First-principles data

initially bare GaAs(110), after adsorbing 26.6 O per nm², removal of one surface atom as AsO(g), 1.35 nm² cell | RPBE//r2SCAN+rVV10 (remark: not checked against measurements; a rebuilt layer, which a real surface needn't reach; an upper bound) | removal energy (at the easiest site found, with any ligands taken from the surface) 3.43 eV
Si(111)(2×2) + 3.9 F/nm², adsorbed on the bare adatom–rest-atom surface, removal of one surface atom as SiF4(g), 1.53 nm² surface cell | RPBE//r2SCAN+rVV10 (remark: not checked against measurements; an upper bound) | removal energy (at the easiest site found, with any ligands taken from the surface) 3.15 eV
initially clean α-Al2O3(0001) surface after adsorption of 7.3 HBr molecules per nm², removal of one surface atom as AlBr3(g), 1.37 nm² surface cell | HSE06//r2SCAN+rVV10 (remark: not checked against measurements; a rebuilt layer, which a real surface needn't reach; an upper bound) | removal energy (at the easiest site found, with any ligands taken from the surface) 0.41 eV
HF-covered rutile SnO2(110) (4.7 HF/nm², initially bare), removal of one surface atom as SnF4(g), 1.29 nm² surface cell | r2SCAN+rVV10 (remark: not checked against measurements; an upper bound; sensitive to the slab's thickness) | removal energy (at the easiest site found, with any ligands taken from the surface) 8.28 eV
monolayer MoS2 with 8.6 S per nm² replaced by F, removal of one surface atom as MoF6(g), 1.40 nm² surface cell | rev-vdW-DF2//r2SCAN+rVV10 (remark: not checked against measurements; a rebuilt layer, which a real surface needn't reach; an upper bound; its electronic state is in doubt) | removal energy (at the easiest site found, with any ligands taken from the surface) 9.18 eV
rearranged form of α-cristobalite SiO2(101) with NH2, after adsorbing 4.9 HCl per nm², removal of one surface atom as H2O(g), 1.63 nm² cell | rev-vdW-DF2//r2SCAN+rVV10 (remark: not checked against measurements; an upper bound; the surface is metastable, as it has a lower form) | removal energy (at the easiest site found, with any ligands taken from the surface) 5.57 eV
Rh(100) slab, initially bare, with F surface coverage of 7.0 atoms per square nanometre, removal of one surface atom as RhF3(g), 1.15 nm² surface cell | rev-vdW-DF2//r2SCAN+rVV10 (remark: not checked against measurements; an upper bound) | removal energy (at the easiest site found, with any ligands taken from the surface) 5.73 eV
hexagonal La2O3(0001) with 11.6 HCl nm⁻² adsorbed on the initially clean surface, removal of one surface atom as LaCl3(g), 1.20 nm² surface cell | rev-vdW-DF2//r2SCAN+rVV10 (remark: not checked against measurements; a rebuilt layer, which a real surface needn't reach; an upper bound) | removal energy (at the easiest site found, with any ligands taken from the surface) 4.17 eV
(111) surface of CoSi2, terminated by a Si-Co-Si trilayer and initially bare, after adsorbing 0.9 Cl per square nanometre, removal of one surface atom as Co(g), 1.10 nm² surface cell | rev-vdW-DF2//r2SCAN+rVV10 (remark: not checked against measurements; an upper bound) | removal energy (at the easiest site found, with any ligands taken from the surface) 6.36 eV
Ir(111) carrying 0.25 ML fcc-site O in a (2×2) overlayer, with 7.9 F atoms per nm² adsorbed, removal of one surface atom as IrF4(g), 1.02 nm² surface cell | rev-vdW-DF2//r2SCAN+rVV10 (remark: not checked against measurements; a rebuilt layer, which a real surface needn't reach; an upper bound) | removal energy (at the easiest site found, with any ligands taken from the surface) 4.64 eV
rearranged form of bare C54-TiSi2(001), after adsorbing 11.5 F per nm², removal of one surface atom as Ti(g), 1.57 nm² surface cell | r2SCAN+rVV10 (remark: not checked against measurements; a rebuilt layer, which a real surface needn't reach; an upper bound) | removal energy (at the easiest site found, with any ligands taken from the surface) 7.23 eV
Ge(100)-(2×1):H (one H on each dimer atom) after adsorbing 2.3 HCl per nm², removal of one surface atom as GeCl2(g), 1.28 nm² surface cell | RPBE//r2SCAN+rVV10 (remark: not checked against measurements; a rebuilt layer, which a real surface needn't reach; an upper bound) | removal energy (at the easiest site found, with any ligands taken from the surface) 1.31 eV
diamond(100)-(2×1), with one H on each dimer atom, after replacing 7.9 H per nm² by Br, removal of one surface atom as CBr4(g), 1.01 nm² surface cell | HSE06//r2SCAN+rVV10 (remark: not checked against measurements; an upper bound) | removal energy (at the easiest site found, with any ligands taken from the surface) 8.19 eV
InP(110) surface carrying 5.4 adsorbed iodine atoms per nm², with no adsorbates beforehand, removal of one surface atom as PI3(g), 1.47 nm² surface cell | rev-vdW-DF2//r2SCAN+rVV10 (remark: not checked against measurements; a rebuilt layer, which a real surface needn't reach; an upper bound) | removal energy (at the easiest site found, with any ligands taken from the surface) 3.42 eV
AlN(0001), with OH on three in four of the top Al atoms and H2O on the rest, after adsorbing 4.0 HF per nm², removal of one surface atom as NH3(g), 1.00 nm² cell | r2SCAN+rVV10 (remark: not checked against measurements; a rebuilt layer, which a real surface needn't reach; an upper bound; the polar slab has an unscreened field; the starting surface has a lower form) | removal energy (at the easiest site found, with any ligands taken from the surface) 2.27 eV
H-terminated 4H-SiC(000-1) (one H per top C atom) after adsorption of 6.1 O per nm², removal of one surface atom as CO2(g), 0.98 nm² surface cell | RPBE//r2SCAN+rVV10 (remark: not checked against measurements; a rebuilt layer, which a real surface needn't reach; an upper bound; on the hexagonally stacked one of this polytype's two terraces; this coverage is unstable against its neighbours, or a lower structure was missed) | removal energy (at the easiest site found, with any ligands taken from the surface) -0.87 eV
initially clean rutile GeO2(110) with 2.8 O atoms per nm² each replaced by 2 Br atoms, removal of one surface atom as GeBr4(g), 1.07 nm² surface cell | r2SCAN+rVV10 (remark: not checked against measurements; an upper bound; sensitive to the slab's thickness) | removal energy (at the easiest site found, with any ligands taken from the surface) 2.44 eV
GaN(10-10), initially unterminated, after 4.1 N/nm² were exchanged for 3 Br each, removal of one surface atom as GaBr3(g), 0.99 nm² surface cell | r2SCAN+rVV10 (remark: not checked against measurements; a rebuilt layer, which a real surface needn't reach; an upper bound) | removal energy (at the easiest site found, with any ligands taken from the surface) 1.06 eV
NbN(100), initially unterminated, after 10.3 N/nm² were exchanged for 3 F each, removal of one surface atom as NF3(g), 0.78 nm² surface cell | RPBE//r2SCAN+rVV10 (remark: not checked against measurements; a rebuilt layer, which a real surface needn't reach; an upper bound; the slab may be too thin) | removal energy (at the easiest site found, with any ligands taken from the surface) 11.32 eV
In0.5Ga0.5As(110) surface carrying 16.5 adsorbed chlorine atoms per nm², with no adsorbates beforehand, removal of one surface atom as InCl3(g), 1.46 nm² surface cell | rev-vdW-DF2//r2SCAN+rVV10 (remark: not checked against measurements; a rebuilt layer, which a real surface needn't reach; an upper bound; the alloy is an ordered stand-in) | removal energy (at the easiest site found, with any ligands taken from the surface) 1.42 eV
pristine Cu2O(111) after adsorption of 4.8 HCl/nm², removal of one surface atom as CuCl(g), 1.24 nm² surface cell | r2SCAN+rVV10 (remark: not checked against measurements; a rebuilt layer, which a real surface needn't reach; an upper bound) | removal energy (at the easiest site found, with any ligands taken from the surface) 3.24 eV
tetragonal SrTiO3(001) (TiO2 termination), clean at the outset, after O→F exchange of 0.8 O per nm² with 2 F per O removed, removal of one surface atom as SrF2(g), 1.21 nm² surface cell | RPBE//r2SCAN+rVV10 (remark: not checked against measurements; an upper bound) | removal energy (at the easiest site found, with any ligands taken from the surface) 3.35 eV
Au(111) slab, initially bare, with F surface coverage of 6.9 atoms per square nanometre, removal of one surface atom as AuF(g), 0.87 nm² surface cell | RPBE//r2SCAN+rVV10 (remark: not checked against measurements; a rebuilt layer, which a real surface needn't reach; an upper bound) | removal energy (at the easiest site found, with any ligands taken from the surface) 2.07 eV
oxygen-modified NiSi(010) (initially bare, 0.9 adsorbed O/nm², Pnma indexing with b as the smallest lattice constant), removal of one surface atom as SiO(g), 1.13 nm² surface cell | r2SCAN+rVV10 (remark: not checked against measurements; a rebuilt layer, which a real surface needn't reach; an upper bound; the starting surface has a lower form) | removal energy (at the easiest site found, with any ligands taken from the surface) 4.33 eV